Calculated properties

Compound & Symmetry & Case & Functional & Remark & Result \\
\hline
ordered InP0.5As0.5 & P-4m2 & +0.5% biaxial strain in the (001) plane & PBE+D3(BJ) & - & energy relative to the unstrained structure 0.307 meV per atom; half-trace of the in-plane stress tensor (compression negative) 0.385 GPa \\
Pd3PtS4Se4 & P-1 & +3% biaxial strain in the (001) plane & PBEsol & doubtful & energy relative to the unstrained structure 12.87 meV per atom \\
CoGe2Ni & Pmn2_1 & +2% biaxial strain in the (001) plane & PET-OMAD-S (machine-learned potential) & - & energy relative to the unstrained structure 5.960 meV per atom; half-trace of the in-plane stress tensor (compression negative) 3.633 GPa \\
h-BN & P63/mmc & -1% biaxial strain in the (0001) plane & rVV10 & - & energy relative to the unstrained structure 6.073 meV per atom; half-trace of the in-plane stress tensor (compression negative) -10.87 GPa \\
ordered In0.25Al0.75N & P3m1 & -2.4% uniaxial strain along [0001] & PBEsol & - & energy relative to the unstrained structure 6.198 meV per atom; uniaxial normal stress (compression negative) -6.804 GPa \\
CoCuGe2 & Pmn2_1 & -0.5% biaxial strain in the (100) plane & SevenNet-0 (machine-learned potential) & - & energy relative to the unstrained structure 0.109 meV per atom; half-trace of the in-plane stress tensor (compression negative) -0.244 GPa \\
ordered Sn1.5Ge0.5SiN4 & Pm & +1.5% biaxial strain in the (010) plane & PBEsol & - & energy relative to the unstrained structure 5.781 meV per atom; half-trace of the in-plane stress tensor (compression negative) 4.690 GPa \\
AlF6K2Na & Fm-3m & +1.5% biaxial strain in the (111) plane & PBE+D3 & - & energy relative to the unstrained structure 1.827 meV per atom; half-trace of the in-plane stress tensor (compression negative) 1.316 GPa \\
SeTe2Zn3 & Cmc2_1 & +4.5% biaxial strain in the (001) plane & SevenNet-l3i5 (machine-learned potential) & - & energy relative to the unstrained structure 29.97 meV per atom; half-trace of the in-plane stress tensor (compression negative) 3.567 GPa \\
CaSnO3 & R-3 & -0.5% uniaxial strain along [0001] & PBEsol & - & energy relative to the unstrained structure 0.200 meV per atom; uniaxial normal stress (compression negative) -0.706 GPa \\
B2 YZn & Pm-3m & +2% biaxial strain in the (111) plane & PET-MAD-S 1.6 (machine-learned potential) & - & energy relative to the unstrained structure 7.376 meV per atom; half-trace of the in-plane stress tensor (compression negative) 2.525 GPa \\
O2Ru & P4_2/mnm & -2.4% biaxial strain in the (001) plane & GFN1-xTB (tight binding) & - & energy relative to the unstrained structure 10.71 meV per atom; half-trace of the in-plane stress tensor (compression negative) -7.910 GPa \\
tetradymite-type Sb2SeTe2 & - & +1.2% uniaxial strain along [0001] & LDA & - & energy relative to the unstrained structure 0.485 meV per atom; uniaxial normal stress (compression negative) 0.451 GPa \\
MoS2 & - & two-dimensional structure, +0.8% biaxial strain in its plane & REBO (force field) & - & energy relative to the unstrained structure 2.284 meV per atom; average in-plane stress σ_2D (+ tensile, − compressive) 1.555 N/m \\
rutile O2Ti & - & +1% biaxial strain in the (001) plane & PET-MAD-S 1.6 (machine-learned potential) & - & energy relative to the unstrained structure 2.253 meV per atom; half-trace of the in-plane stress tensor (compression negative) 3.406 GPa \\
AlLa2NiO6 & P4/mmm & -0.5% biaxial strain in the (001) plane & SevenNet-0 (machine-learned potential) & - & energy relative to the unstrained structure 0.547 meV per atom; half-trace of the in-plane stress tensor (compression negative) -1.551 GPa \\
ordered InP0.8Sb0.2 & R3m & -2% biaxial strain in the (0001) plane & GFN1-xTB (tight binding) & - & energy relative to the unstrained structure 7.172 meV per atom; half-trace of the in-plane stress tensor (compression negative) -2.089 GPa \\
C3GeSi4 & Cm & -1% uniaxial strain along [001] & PET-OMAD-S (machine-learned potential) & - & energy relative to the unstrained structure 1.184 meV per atom; uniaxial normal stress (compression negative) -3.142 GPa \\
CuHf5Sn3 & P6_3/mcm & +1% biaxial strain in the (0001) plane & PBE & doubtful: it includes the strain energy of another functional's geometry & energy relative to the unstrained structure -7.356 meV per atom \\
ordered W0.5Mo0.5SSe & P-3m1 & +1% uniaxial strain along [1-100] & PBE+D3(BJ) & - & energy relative to the unstrained structure 1.096 meV per atom; uniaxial normal stress (compression negative) 1.999 GPa \\
AlO3Y & R-3 & +1% biaxial strain in the (0001) plane & vdW-DF-cx & doubtful: it includes the strain energy of another functional's geometry & energy relative to the unstrained structure -1.004 meV per atom \\
NbO6Pb2Ti & P4/mmm & -3% uniaxial strain along [110] & PBEsol & doubtful & energy relative to the unstrained structure 6.174 meV per atom \\
hcp Mg & - & +2.25% uniaxial strain along [11-20] & EAM (force field) & - & energy relative to the unstrained structure 1.958 meV per atom; uniaxial normal stress (compression negative) 1.178 GPa \\
MAX-phase AlNTi2 & - & -2% biaxial strain in the (0001) plane & PET-MAD-S 1.6 (machine-learned potential) & - & energy relative to the unstrained structure 8.681 meV per atom; half-trace of the in-plane stress tensor (compression negative) -5.409 GPa \\
GeSi5 & P3m1 & -2% biaxial strain in the (0001) plane & PET-OMAD-S (machine-learned potential) & - & energy relative to the unstrained structure 10.27 meV per atom; half-trace of the in-plane stress tensor (compression negative) -4.231 GPa \\
KLaHfSnO6 & P4mm & +2.4% biaxial strain in the (001) plane & MACE-MPA-0 (machine-learned potential) & - & energy relative to the unstrained structure 14.35 meV per atom; half-trace of the in-plane stress tensor (compression negative) 6.640 GPa \\
Co4FeNi & P3m1 & +0.5% biaxial strain in the (0001) plane & EAM (force field) & - & energy relative to the unstrained structure 0.577 meV per atom; half-trace of the in-plane stress tensor (compression negative) 1.645 GPa \\
In3GaSbAs3 & Pmm2 & +2% biaxial strain in the (001) plane, other dimensions held & r2SCAN & - & energy relative to the unstrained structure 8.323 meV per atom; half-trace of the in-plane stress tensor (compression negative) 2.277 GPa \\
WZ InP & - & -1.6% uniaxial strain along [1-100] & SevenNet-l3i5 (machine-learned potential) & - & energy relative to the unstrained structure 2.033 meV per atom; uniaxial normal stress (compression negative) -1.539 GPa \\
C4ScTi3 & Cmmm & +1.5% biaxial strain in the (010) plane & GFN1-xTB (tight binding) & - & energy relative to the unstrained structure 5.868 meV per atom; half-trace of the in-plane stress tensor (compression negative) 5.932 GPa \\
ordered Ge0.5Si0.5O2 & P2_1 & +1.5% biaxial strain in the (001) plane, other dimensions held & PBE & - & energy relative to the unstrained structure 0.607 meV per atom; half-trace of the in-plane stress tensor (compression negative) 0.752 GPa \\
AlBSb2 & P-4m2 & +2.4% uniaxial strain along [110] & MACE-MPA-0 (machine-learned potential) & - & energy relative to the unstrained structure 1.788 meV per atom; uniaxial normal stress (compression negative) 1.035 GPa \\